DFT results

- Pm-3n Nb3Te(111) on P21/m V2O5(001): r²SCAN+rVV10 shortest distance across 1.99 Å, interface dipole -3.47 eV
- 2D heterostructure SiH/HfNBr: HSE06 with r²SCAN's spin-orbit shift computed lower sheet's gap 2.97 eV, computed upper sheet's gap 2.91 eV
- ZnIn₂Se₄(100) deposited on ZnSe(110): r²SCAN+rVV10 work of separation 0.280 J/m², shortest distance across 2.41 Å, interface dipole 0.598 eV
- Ti₃In (Pm3̄n, cubic): DFT (r2SCAN) Young's modulus 141 GPa
- MgAu(110) contact on AlN(101̄0): r²SCAN+rVV10 with HSE06 band edges (remark: this method failed a lab check: a barrier's change between two metals on one substrate) electron barrier 3.05 eV, hole barrier 2.59 eV
- HfOS (hafnium oxysulfide) (P2₁3, cubic): TASK computed excess of the least direct gap over the band gap in TASK 0.75 eV
- 2D heterostructure BiI₃/WSi₂N₄: HSE06 with r²SCAN's spin-orbit shift computed lower sheet's gap 2.73 eV, computed upper sheet's gap 2.16 eV
- CaCdAsF (P4/nmm): HSE06 with spin-orbit coupling where it matters, at 300 K density-of-states mass of the holes in HSE06 1.48 mₑ
- CdSeTe (Te content 68.75%)/InPSb (Sb content 37.5%) heterojunction, pseudomorphic on CdSe₀.₆₈₇₅Te₀.₃₁₂₅(110): HSE06 with spin–orbit coupling (remark: this method failed a lab check: barrier for electrons) electron barrier from the first layer into the second -0.499 eV
- PbF₂(111)/CuSbS₂(001) stack: r²SCAN+rVV10 with HSE06 band edges valence offset (film less substrate) -1.85 eV, conduction offset (film less substrate) 1.94 eV
- 4H SiC(112̄0) deposited on Ta₃N₅(110): r²SCAN+rVV10 work of separation 2.23 J/m², shortest distance across 1.77 Å, interface dipole 1.23 eV
- GdSi/SiGe(100): DFT (r2SCAN) interface energy 0.686 J/m²
- V₃Ge/SiGe(110): DFT (r2SCAN) interface energy 0.784 J/m²
- ThIr₅(0001) contact on AlSb(100), fit 3: r²SCAN+rVV10 with HSE06 band edges (remark: this method failed a lab check: a barrier's change between two metals on one substrate) electron barrier 1.11 eV, hole barrier 0.445 eV
- 1L WSi₂N₄/Pt(111) interface: r²SCAN+rVV10 unrelaxed work of separation 0.554 J/m², spacing 3.11 Å, work function of the contact 5.82 eV, change of vacuum level on adding the sheet -0.951 eV
- RbI(100) deposited on Ba₄As₂O(001): r²SCAN+rVV10 work of separation 0.474 J/m², shortest distance across 3.50 Å, interface dipole 0.365 eV
- NbIr(101) deposited on LaOCl(001): r²SCAN+rVV10 shortest distance across 2.59 Å, interface dipole 0.637 eV
- GaN–a-HfMgO₃ interface: r²SCAN with hybrid band edges (remark: a learned potential made the glass) hole barrier 1.26 eV
- TiRu(110) deposited on t-ZrO₂(100): r²SCAN+rVV10 shortest distance across 2.05 Å, interface dipole 1.89 eV
- Er₂RuIr (Fm3̄m, cubic), partner: Cu(001): r²SCAN+rVV10 work of adhesion to Cu(001) by r2SCAN+rVV10 3.20 J/m², wetting ratio with Cu(001) by r2SCAN+rVV10 0.78
- TiSe₂(0001) contact on BaTe(100): r²SCAN+rVV10 with HSE06 band edges (remark: this method failed a lab check: a barrier's change between two metals on one substrate) electron barrier 1.92 eV, hole barrier 0.125 eV
- HfNF (R3̄m, rhombohedral): DFT (r2SCAN) energy given off on taking up solid Cu 0.00 eV per Cu atom, mass that the first step takes up as Cu 0.0 %
- ZrSi(010) deposited on SrTiO₃(100): r²SCAN+rVV10 shortest distance across 1.86 Å, interface dipole 0.409 eV
- Pnma CaTiO3(010) on I4mm BaSrTi2O6(110) [perovskite (100)]: r²SCAN+rVV10 with HSE06 band edges valence offset (film less substrate) -0.382 eV, conduction offset (film less substrate) 0.239 eV
- Pm-3m K3OI(100) on I4/mmm Ca4As2O(001): r²SCAN+rVV10 work of separation 1.02 J/m², shortest distance across 2.20 Å, interface dipole -2.85 eV
- Eu on GaP(001): DFT (r2SCAN) interface energy -2.84 J/m²
- LaRhSiO (P4/nmm): DFT (r2SCAN) formation energy -2.14 eV per atom
- WTe₃O₁₂ (R3̄, rhombohedral): r²SCAN+rVV10 density 6.51 g/cm³, energy above competing phases 38 meV/atom, cohesive energy 4.44 eV/atom
- MgF₂(100) deposited on KBrO₃(112̄0): r²SCAN+rVV10 work of separation 0.571 J/m², shortest distance across 2.13 Å, interface dipole 2.27 eV
- Fm-3m CaS(100) on Pnma Sb2Se3(101), fit 2: r²SCAN+rVV10 work of separation 0.354 J/m², shortest distance across 3.02 Å, interface dipole -0.536 eV
- Zr₃ReOsSi₂ (I4₁md, tetragonal): DFT (r2SCAN) density 9.80 g/cm³, energy above competing phases 344 meV/atom, cohesive energy 6.49 eV/atom, states at Fermi level 0.45 per eV per atom
- Nb(100) deposited on WSi₂(001): r²SCAN+rVV10 work of separation 5.07 J/m², shortest distance across 2.70 Å, contact potential -0.610 eV